## SiH$_{3}$SiH$_{2}$ on Si-terminated tetragonal MoSi$_{2}$(112) in the presence of preadsorbed molybdenum (19.4 × 10¹⁴ atoms/cm²), 1.24 nm² cell
rev-vdW-DF2 results
remark: a pose with a barely broken bond is lower; an adsorbed state may be short-lived
shortest bond from adsorbate Si to surface Mo: 2.51 Å
shortest bond from adsorbate H to surface Mo: 1.79 Å
longest Si-H bond length within the adsorbate: 1.83 Å
Si-Si bond length within the adsorbate: 2.42 Å

## Ni at the Σ5 (210)[001] symmetric tilt grain boundary in fcc Rh, one solute atom per 0.81 nm²
DFT-r2SCAN results
remark: not checked against measurements; the host has moments that may be an artifact
free-surface segregation energy from a substitutional site in bulk Rh (negative if bound) (solute at its most stable site on either fracture surface): -0.41 eV

## CH$_{3}$O-covered Si-terminated tetragonal WSi$_{2}$(112), 1.24 nm² cell
rev-vdW-DF2 results
remark: not checked against measurements; the surface itself rearranges; at best metastable in rev-vdW-DF2; may be far too high, as forms that rebuild the surface were set aside
mean formation energy per adsorbate (12.9 per nm², against CH4(g), H2O(g) and H2(g)): 0.87 eV

## Ru(0001) with a (2×2) overlayer of 0.25 ML O in hcp hollow sites, MoOCl4 adsorbed, 1.01 nm² cell
rev-vdW-DF2//r2SCAN+rVV10 results
remark: not checked against measurements
molecular adsorption energy (negative if bound): -2.95 eV

## amorphous In-Ga oxide (In:Ga = 1:1), O atom (neighbours Ga at 1.84 Å (which has 4 O), Ga at 1.86 Å (4 O), In at 2.17 Å (5 O)), defect-free, quenched sample 3
DFT-r2SCAN results
remark: not checked against measurements; a learned potential made the glass
initial-state O 1s binding-energy shift (relative to its element's mean in the defect-free film): 0.05 eV

## gas-phase ligand-exchange reaction Nb(CH$_{3}$)$_{3}$Cl$_{2}$ + BH$_{3}$ → NbH(CH$_{3}$)$_{3}$Cl + BH$_{2}$Cl
collision-limit rate theory on PW6B95-D3(BJ)//ωB97X-D3(BJ) results
remark: not checked against measurements; no saddle was found, and the real rate may be far lower; the pair may be trapped as a complex
log10 of an upper bound on the rate constant in cm³ molecule⁻¹ s⁻¹ (100 °C, high-pressure limit): -17.6
log10 of an upper bound on the rate constant in cm³ molecule⁻¹ s⁻¹ (200 °C, high-pressure limit): -15.4
log10 of an upper bound on the rate constant in cm³ molecule⁻¹ s⁻¹ (300 °C, high-pressure limit): -14.0
log10 of an upper bound on the rate constant in cm³ molecule⁻¹ s⁻¹ (400 °C, high-pressure limit): -13.0

## RuAl (Pm-3m), Cl migration by the interstitial mechanism
r2SCAN+rVV10 + harmonic transition-state theory on rescaled r2SCAN geometries and vibrations results
remark: not checked against measurements; the small cell strains the saddle, raising its energy; most of the impurity would be trapped at vacancies, so a measured diffusivity would be lower
log10 of the diffusivity in m²/s (100 °C): -26.0
log10 of the diffusivity in m²/s (400 °C): -17.2
log10 of the diffusivity in m²/s (800 °C): -13.1
activation energy of diffusion (Arrhenius slope at 400 °C): 1.46 eV
log10 of the diffusion prefactor D0 in m²/s (400 °C): -6.3

## growth of solid Ru$_{2}$Si$_{3}$ from vapor-phase reactants (2 RuH$_{2}$(PF$_{3}$)$_{4}$ + 9 SiH$_{2}$Cl$_{2}$ → Ru$_{2}$Si$_{3}$ + 6 SiHCl$_{3}$↑ + 8 PF$_{3}$↑ + 8 H$_{2}$↑)
RPBE//rev-vdW-DF2 results
remark: this method missed its lab check, putting depositions too far uphill
electronic reaction energy: 0.32 eV
reaction free energy with each gas at 1 bar (200 °C): -7.23 eV
reaction free energy with each gas at 1 bar (300 °C): -8.63 eV
reaction free energy with each gas at 1 bar (400 °C): -10.03 eV